| Compound | System | Method | Remark | Result |
|---|---|---|---|---|
| amorphous In-Zn oxide (In:Zn = 1:5) | O atom (of a hydroxyl; neighbours Zn at 1.94 Å (which has 4 O), Zn at 2.03 Å (4 O), Zn at 2.26 Å (4 O); H at 0.983 Å; 0.98 Å from the defect) at interstitial H (charge +1; as a hydroxyl; nearest metals Zn at 2.2 Å, Zn at 2.4 Å, Zn at 2.4 Å, Zn at 2.7 Å and In at 2.7 Å) | r²SCAN | such values missed their lab check; a learned potential made the glass; includes a lasting rearrangement of the glass; the sign means little, as η is near 1 | C_Q(¹⁷O) 4.59 MHz; quadrupole asymmetry parameter η 0.85 |
| amorphous ternary oxide containing gallium and zinc in a mole ratio of 1 to 1 | O atom (neighbours Ga at 1.87 Å (which has 3 O), Zn at 1.91 Å (4 O), Zn at 1.96 Å (4 O); 2.74 Å from the defect) at an O vacancy holding one H (charge -1; as H on metal; the missing O was bonded to 2 Ga and 1 Zn; nearest metals Zn at 1.7 Å, Ga at 1.7 Å, Ga at 2.1 Å, Zn at 3.4 Å and Ga at 3.5 Å) | HSE06 on r2SCAN geometries | such values missed their lab check; a learned potential made the glass; metals trap two of the electrons | C_Q(¹⁷O) 5.04 MHz; quadrupole asymmetry parameter η 0.41 |
| amorphous In-Ga-Zn oxide (In:Ga:Zn = 2:1:2) | O atom (bonded to 1 In, 1 Ga and 1 Zn at 1.86 to 2.17 Å), defect-free, quenched sample 5 | LAK on r2SCAN geometries | such values missed their lab check; a learned potential made the glass | C_Q(¹⁷O) 4.06 MHz |
| amorphous ternary oxide containing indium and zinc in a mole ratio of 2 to 1 | O atom (bonded to 3 In and 1 Zn; 1.71 Å from the defect) at an O vacancy holding two H (charge +2; as one H on metal and a hydroxyl; the missing O was bonded to 4 In; nearest metals In at 1.9 Å, In at 2.4 Å, In at 2.5 Å, In at 2.9 Å and Zn at 3.5 Å) | LAK on r2SCAN geometries | such values missed their lab check; a learned potential made the glass; the sign means little, as η is near 1 | C_Q(¹⁷O) -1.28 MHz |
| amorphous In-Ga-Zn oxide (In:Ga:Zn = 5:1:6) | O atom (bonded to 4 In; to 3 In and 1 Zn without the defect; 2.38 Å from the defect) at an O vacancy holding one H (charge -1; as H on metal; the missing O was bonded to 3 In and 1 Zn; nearest metals Zn at 1.7 Å, In at 1.9 Å, In at 2.7 Å, Zn at 3.1 Å and In at 3.2 Å) | HSE06 on r2SCAN geometries | such values missed their lab check; a learned potential made the glass; metals trap two of the electrons, and in HSE06 such forms are almost never as stable as charge +1 | C_Q(¹⁷O) 3.71 MHz |
| amorphous ternary oxide containing indium and gallium in a mole ratio of 1 to 2 | O atom (bonded to 1 In and 2 Ga; 3.20 Å from the defect) at interstitial H (charge -1; as a hydroxyl; nearest metals Ga at 2.4 Å, In at 2.6 Å, Ga at 2.7 Å, Ga at 2.8 Å and Ga at 3.1 Å) | r²SCAN | such values missed their lab check; a learned potential made the glass; metals trap two of the electrons, and in HSE06 such forms are almost never as stable as charge +1; includes a lasting rearrangement of the glass | C_Q(¹⁷O) 6.39 MHz; quadrupole asymmetry parameter η 0.27 |
| a-InGaZnO (In:Ga:Zn = 5:1:3) | O atom (bonded to 2 In and 2 Zn; 3.70 Å from the defect) at an O vacancy (charge +2; the missing O was bonded to 2 In and 2 Zn; nearest metals In at 2.1 Å, Zn at 2.4 Å, In at 2.5 Å, Zn at 2.7 Å and Zn at 2.9 Å) | LAK on r2SCAN geometries | such values missed their lab check; a learned potential made the glass; includes a lasting rearrangement of the glass | C_Q(¹⁷O) 1.46 MHz |
| amorphous In-Ga oxide (In:Ga = 1:1) | O atom (bonded to 1 In and 2 Ga; 3.59 Å from the defect) at an O vacancy (charge +2; the missing O was bonded to 1 In and 2 Ga; nearest metals Ga at 2.2 Å, Ga at 2.3 Å, In at 2.5 Å, Ga at 2.8 Å and Ga at 3.6 Å) | LAK on r2SCAN geometries | such values missed their lab check; a learned potential made the glass | C_Q(¹⁷O) 4.82 MHz |
| a-InGaZnO (In:Ga:Zn = 1:1:2) | O atom (bonded to 1 In, 1 Ga and 1 Zn; 3.09 Å from the defect) at an O vacancy with one H 3.4 Å away (charge -1; as H on metal; the missing O was bonded to 1 Ga and 3 Zn; the metals nearest to the vacant site are Zn at 1.5 Å, Ga at 1.6 Å, Zn at 2.8 Å, Zn at 3.3 Å and Zn at 3.4 Å) | r²SCAN | such values missed their lab check; a learned potential made the glass; metals trap two of the electrons, and in HSE06 such forms are almost never as stable as charge +1 | C_Q(¹⁷O) 3.97 MHz; quadrupole asymmetry parameter η 0.36 |
| amorphous In-Ga-Zn oxide (In:Ga:Zn = 1:2:1) | O atom (bonded to 1 In, 2 Ga and 1 Zn at 1.92 to 2.15 Å), defect-free, quenched sample 8 | r2SCAN with semicore states | such values missed their lab check; a learned potential made the glass; the sign means little, as η is near 1 | C_Q(¹⁷O) 1.52 MHz |
| a-InGaZnO (In:Ga:Zn = 1:3:2) | O atom (bonded to 2 Ga and 1 Zn; 2.96 Å from the defect) at interstitial H (charge -1; as H on metal; nearest metals Zn at 1.8 Å, In at 2.0 Å, Zn at 2.0 Å, Ga at 3.1 Å and Zn at 3.6 Å) | r²SCAN | such values missed their lab check; a learned potential made the glass; usually not the lowest form at this charge; includes a lasting rearrangement of the glass | C_Q(¹⁷O) 4.96 MHz; quadrupole asymmetry parameter η 0.71 |
| a-InGaZnO (In:Ga:Zn = 1:4:1) | O atom (bonded to 2 Ga and 1 Zn; 2.47 Å from the defect) at interstitial H (charge -1; as H on metal; nearest metals Ga at 1.7 Å, Ga at 1.8 Å, Ga at 2.7 Å, Ga at 2.9 Å and Zn at 3.2 Å) | LAK on r2SCAN geometries | such values missed their lab check; a learned potential made the glass; usually not the lowest form at this charge | C_Q(¹⁷O) 5.32 MHz |
| amorphous In-Ga oxide (In:Ga = 1:5) | O atom (bonded to 2 In and 2 Ga; 3.24 Å from the defect) at interstitial H (charge -1; as H on metal; nearest metals Ga at 1.6 Å, Ga at 2.1 Å, In at 2.9 Å, Ga at 3.0 Å and Ga at 3.0 Å) | LAK on r2SCAN geometries | such values missed their lab check; a learned potential made the glass; usually not the lowest form at this charge | C_Q(¹⁷O) 1.77 MHz |
| a-InGaZnO (In:Ga:Zn = 2:1:1) | O atom (bonded to 2 In and 2 Ga; 3.92 Å from the defect) at an O vacancy with one H 3.4 Å away (charge -1; as H on metal; the missing O was bonded to 3 In and 1 Zn; the metals nearest to the vacant site are Ga at 1.6 Å, In at 1.7 Å, In at 2.4 Å, Zn at 3.0 Å and In at 3.6 Å) | LAK on r2SCAN geometries | such values missed their lab check; a learned potential made the glass; metals trap two of the electrons, and in HSE06 such forms are almost never as stable as charge +1 | C_Q(¹⁷O) -2.57 MHz |
| amorphous In-Ga oxide (In:Ga = 2:1) | O atom (bonded to 4 In; 3.49 Å from the defect) at interstitial H (charge -1; as a hydroxyl; nearest metals In at 2.8 Å, In at 2.9 Å, Ga at 2.9 Å, In at 3.0 Å and In at 3.1 Å) | r²SCAN | such values missed their lab check; a learned potential made the glass; metals trap two of the electrons, and in HSE06 such forms are almost never as stable as charge +1; includes a lasting rearrangement of the glass; the sign means little, as η is near 1 | C_Q(¹⁷O) 1.72 MHz; quadrupole asymmetry parameter η 0.99 |
| amorphous ternary oxide containing indium and zinc in a mole ratio of 1 to 2 | O atom (bonded to 1 In and 3 Zn; 2.71 Å from the defect) at an O vacancy holding two H (charge 0; as two H on metals; the missing O was bonded to 1 In and 3 Zn; nearest metals Zn at 1.9 Å, Zn at 2.0 Å, In at 2.1 Å, Zn at 2.7 Å and Zn at 2.9 Å) | r²SCAN | such values missed their lab check; a learned potential made the glass | C_Q(¹⁷O) 2.52 MHz; quadrupole asymmetry parameter η 0.21 |
| a-InGaZnO4 at a low density of 5.24 g/cm³ | O atom (bonded to 1 In, 1 Ga and 1 Zn; 3.48 Å from the defect) at an O vacancy holding one H (charge -1; as H on metal; the missing O was bonded to 1 In, 1 Ga and 1 Zn; nearest metals Ga at 1.5 Å, Zn at 1.7 Å, In at 2.3 Å, Zn at 3.0 Å and Zn at 3.3 Å) | r²SCAN | such values missed their lab check; a learned potential made the glass; it may ionize in a larger cell; metals trap two of the electrons, and in HSE06 such forms are almost never as stable as charge +1 | C_Q(¹⁷O) 4.65 MHz; quadrupole asymmetry parameter η 0.64 |
| a-InGaZnO (In:Ga:Zn = 3:2:1) | O atom (bonded to 2 In, 1 Ga and 1 Zn; 3.12 Å from the defect) at interstitial H (charge -1; as a hydroxyl; nearest metals Zn at 2.4 Å, Zn at 2.6 Å, Ga at 2.7 Å, In at 2.7 Å and In at 3.0 Å) | HSE06 on r2SCAN geometries | such values missed their lab check; a learned potential made the glass; metals trap two of the electrons, and in HSE06 such forms are almost never as stable as charge +1; includes a lasting rearrangement of the glass | C_Q(¹⁷O) 3.01 MHz |
| a-InGaZnO (In:Ga:Zn = 2:3:1) | O atom (bonded to 2 In and 2 Zn; 3.08 Å from the defect) at an O vacancy with one H 2.5 Å away (charge -1; as H on metal; the missing O was bonded to 2 Ga and 1 Zn; the metals nearest to the vacant site are Ga at 1.4 Å, Zn at 1.6 Å, Ga at 2.9 Å, Ga at 3.4 Å and Zn at 3.4 Å) | LAK on r2SCAN geometries | such values missed their lab check; a learned potential made the glass; metals trap two of the electrons, and in HSE06 such forms are almost never as stable as charge +1; the sign means little, as η is near 1 | C_Q(¹⁷O) -1.42 MHz |
| amorphous ternary oxide containing gallium and zinc in a mole ratio of 2 to 1 | O atom (bonded to 3 Ga and 1 Zn; to 2 Ga and 1 Zn without the defect; 3.06 Å from the defect) at an O vacancy with one H 3.0 Å away (charge -1; as H on metal; the missing O was bonded to 2 Ga and 2 Zn; the metals nearest to the vacant site are Ga at 1.1 Å, Ga at 1.7 Å, Zn at 2.5 Å, Ga at 3.2 Å and Zn at 3.4 Å) | LAK on r2SCAN geometries | such values missed their lab check; a learned potential made the glass; metals trap two of the electrons; includes a lasting rearrangement of the glass | C_Q(¹⁷O) -2.41 MHz |
| a-InGaZnO (In:Ga:Zn = 2:1:3) | O atom (bonded to 2 In, 1 Ga and 1 Zn at 1.94 to 2.42 Å), pristine, quenched model 4 | LAK on r2SCAN geometries | such values missed their lab check; a learned potential made the glass | C_Q(¹⁷O) 1.91 MHz |
| a-InGaZnO (In:Ga:Zn = 3:1:1) | O atom (bonded to 3 In; 3.34 Å from the defect) at an O vacancy (charge +2; the missing O was bonded to 2 In and 1 Ga; nearest metals Ga at 2.1 Å, In at 2.2 Å, In at 2.3 Å, In at 3.1 Å and Zn at 3.4 Å) | HSE06 on r2SCAN geometries | such values missed their lab check; a learned potential made the glass; the sign means little, as η is near 1 | C_Q(¹⁷O) 4.04 MHz |
| amorphous ternary oxide containing gallium and zinc in a mole ratio of 5 to 1 | O atom (bonded to 3 Ga at 1.82 to 1.95 Å), pristine, quenched model 5 | r2SCAN with semicore states | such values missed their lab check; a learned potential made the glass | C_Q(¹⁷O) 6.30 MHz |
| a-Ga2O3 | O atom (bonded to 3 Ga at 1.85 to 2.03 Å), pristine, quenched model 6 | r2SCAN with semicore states | such values missed their lab check; a learned potential made the glass | C_Q(¹⁷O) 3.86 MHz |